DFT results

LuO₄Ta [Pnc2, orthorhombic] by GGA-PBE => energy difference ΔE with respect to the P2/c ordered configuration 31.33 meV atom⁻¹